HSE06 gives SnAsTe$_{3}$ [R3m] a calculated VBM–CBM gap of 0.00 eV.

r²SCAN predicts that a Pb dopant on a Fe site (Pb$_{Fe}$) (next to 4 Fe and 4 Si) in Fe$_{3}$Si (triiron silicide) [Fm$\bar{3}$m] (substitution level 1/24) has a lattice parameter a of 5.725 angstrom, an average bond length at the dopant site (8 nearest neighbors) of 2.686 angstrom and a per-atom volume change ΔV/V$_{0}$ of 5.683 %.

r²SCAN predicts that a neutral Ge vacancy (next to 3 Si and 1 Sn) in SnSi2Ge3 [P21] (24-atom cell, from the pure elements) has an E$_{f}$ of 2.22 eV.

HSE06+D3(BJ) predicts that a sheet of Ca3Cu2O4Br2 [I4/mmm] (1 layer) (remark: doubtful: it includes the strain energy of another functional's geometry) has a ΔE$_{f}$ of -1.97 eV atom⁻¹.

GGA-PBEsol predicts that perovskite NaCoF$_{3}$(100) (5.6 Å thick) (remark: not the ground state) has a net magnetization of 0.60 μB per atom.

GAM predicts that an As dopant on a Te site (As$_{Te}$) (next to 2 Cd and 2 Mg) in MgCd$_{3}$Te$_{4}$ [Amm2] (substitution level 1/16) (remark: doubtful: it includes the strain energy of another functional's geometry) has a ΔE$_{sub}$ of 1.82 eV.

HISS gives the (110) surface of TaRuCoGa [F-43m] (8.5 Å film) (remark: doubtful: it includes the strain energy of another functional's geometry) a surface energy of 2.63 J m⁻².

HSE06 predicts that a (100) film of FeIrB (slab thickness of about 8 Å, indexed in the ordered cell, Fe atoms nearest the surface replaced with Co) has a density of electronic states g(E) within roughly 0.2 eV on either side of the Fermi level of 0.304 states/eV per atom, a spin polarization near E$_{F}$ of -5.74 % and a maximum atom-resolved spin moment of 3.213 μ_B.

HSE06 gives an In dopant on a Pt site (In$_{Pt}$) in MoPt2-type WPt$_{2}$ (doped with 5.56% indium) a density of electronic states g(E) within roughly 0.4 eV on either side of the Fermi level of 0.408 states/eV per atom.

r²SCAN predicts that a neutral P-site vacancy (V$_{P}$) (4-fold site) in K$_{2}$P$_{3}$ [Fmmm] (30-site supercell) has a cell spin magnetic moment of 1 μ_B and a maximum atom-resolved spin moment of 0.147 μ_B.

r2SCAN+rVV10 gives LiCrGe$_{2}$O$_{6}$(001) [C2/c] (5.1 Å thick) a CBM depth below vacuum of 4.74 eV.

HSE06 gives a neutral Si vacancy (site 1 of 4) in SnGe11Si4 [P1] (32-atom cell, from the pure elements) (remark: doubtful: it includes the strain energy of another functional's geometry) an E$_{f}$ of 3.00 eV.

HSE06 predicts that a C dopant on a N site (C$_{N}$) (site 1 of 2) in Ti$_{4}$GeN$_{3}$ [P6$_{3}$/mmc] (doped with 5.56% carbon) has a density of electronic states g(E) within roughly 0.4 eV on either side of the Fermi level of 0.346 states/eV per atom.

LDA gives PuCu$_{2}$Si$_{2}$ [I4/mmm] (remark: not the ground state) a net magnetization of 1.01 μB per atom.

HSE06 predicts that a Na dopant on a Si site (Na$_{Si}$) in TaSi$_{2}$ (tantalum disilicide) [P3$_{1}$12] (substitution level 1/18) (remark: doubtful: it includes the strain energy of another functional's geometry) has a ΔE$_{sub}$ of 3.35 eV.

LDA gives a Cu dopant on a Pd site (Cu$_{Pd}$) in YPdZnGe$_{2}$ [I$\bar{4}$m2] (substitution level 1/5) a density of electronic states g(E) within roughly 0.4 eV on either side of the Fermi level of 0.237 states/eV per atom.

r2SCAN+rVV10 predicts that rhombohedral YMn₃Al₃GaO₁₂ [R3̄] (remark: not the ground state) has a m$_{h}$* (harmonic average over directions) of 3.317 m₀, a maximum atom-resolved spin moment of 3.463 μ_B and an enthalpy of mixing ΔH$_{mix}$ from the Im$\bar{3}$ end members YMn$_{3}$Al$_{4}$O$_{12}$ and YMn$_{3}$Ga$_{4}$O$_{12}$ of 2.845 meV/atom.

mBEEF predicts that LaZrNbN$_{3}$ [P2$_{1}$/m] (remark: doubtful: it includes the strain energy of another functional's geometry) has a ΔE$_{f}$ of -1.54 eV atom⁻¹.

HSE06 predicts that inverse Heusler Mn$_{2}$FeGa [F$\bar{4}$3m] has a density of electronic states g(E) within roughly 0.2 eV on either side of the Fermi level of 0.633 states/eV per atom, a spin polarization near E$_{F}$ of -60.33 % and a maximum atom-resolved spin moment of 3.586 μ_B.

GGA-PBEsol gives the (10$\bar{1}$0) facet of In$_{2}$Se (indium(I) selenide) [P$\bar{3}$m1] (10.5 Å thick) a surface energy of 0.34 J m⁻².

r²SCAN gives a (110) film of Nb$_{4}$Mo (film thickness ~10 Å, {310}-oriented with respect to the parent cubic axes, W in place of the outermost Nb) a density of electronic states g(E) within roughly 0.2 eV on either side of the Fermi level of 1.062 states/eV per atom.

HSE06 predicts that Ti2BN [Cmcm] has a calculated VBM–CBM gap of 0.00 eV.

LDA predicts that TiNb$_{2}$Co$_{4}$Ag [C2/m] has a net magnetization of 0.15 μB per atom.

r²SCAN gives a P dopant on an O site (P$_{O}$) (next to 4 Zn) in MgZn$_{7}$O$_{8}$ [I$\bar{4}$2m] (substitution level 1/16) a lattice parameter a of 4.584 angstrom, a c of 18.61 angstrom, an average bond length at the dopant site (4 nearest neighbors) of 2.237 angstrom and a per-atom volume change ΔV/V$_{0}$ of 3.563 %.

rev-vdW-DF2 predicts that a neutral La-site vacancy (V$_{La}$) in LaMnRuP$_{2}$ [I$\bar{4}$m2] (relative to the pure elements, supercell of 25 atoms) (remark: doubtful: it includes the strain energy of another functional's geometry) has an E$_{f}$ of 4.17 eV.

GGA-PBEsol gives ZrNb$_{3}$C$_{3}$ [R3m] a lowest ω$_{opt}$(Γ) (< 0 if imaginary) of 72.02 1/cm.

GGA-PBEsol predicts that a (100) film of Fe$_{3}$Ir$_{8}$ (approximately 8 Å thick, {510} in cubic notation) has a lattice parameter a of 3.755 angstrom, a b lattice parameter of 9.607 angstrom, an average nearest-neighbor distance ⟨d$_{NN}$⟩ of 2.558 angstrom and a thickness t measured between outermost atomic centres of 7.403 angstrom.

WC predicts that a neutral I-site vacancy (V$_{I}$) (next to 2 Ag) in BaAgI$_{3}$ [C2/m] (relative to the pure elements, supercell of 30 atoms) (remark: doubtful: it includes the strain energy of another functional's geometry) has an E$_{f}$ of 3.84 eV.

r2SCAN+rVV10 predicts that a sheet of TlHCl$_{2}$ [P2$_{1}$/m] (3 layers thick) has an energy of cleavage of 0.16 J m⁻².

GGA-PBEsol gives neutral interstitial O (O$_{i}$) in ScPd$_{6}$Sb [P4/mmm] (32-site supercell) a density of electronic states g(E) within roughly 0.4 eV on either side of the Fermi level of 0.436 states/eV per atom.

GGA-PBEsol predicts that a neutral Pt-site vacancy (V$_{Pt}$) (7-fold site) in La$_{3}$Rh$_{2}$Pt$_{7}$ [C2/m] (36-site supercell) has a density of electronic states g(E) within roughly 0.4 eV on either side of the Fermi level of 0.769 states/eV per atom.

GGA-PBEsol predicts that Co$_{7}$Pd$_{4}$Ni$_{3}$ [P3m1] has a density of electronic states g(E) within roughly 0.4 eV on either side of the Fermi level of 1.153 states/eV per atom, a spin polarization near E$_{F}$ of -56.93 % and a maximum atom-resolved spin moment of 1.841 μ_B.